Computed values

At the PBEsol level, Na2MgCl4 [Cmmm] shows a volume of 24.1 Å³/atom.